DFT results

orthorhombic Mg$_3$Ti$_5$ (Cmmm, #65); r²SCAN; density of states within about 0.2 eV of the Fermi level 1.363 states/eV per atom
Sr2Ni3O5 (Immm); r²SCAN; density of states within about 0.2 eV of the Fermi level 0.112 states/eV per atom; spin polarisation near the Fermi level 78.03 %; largest spin moment on one atom 1.563 μB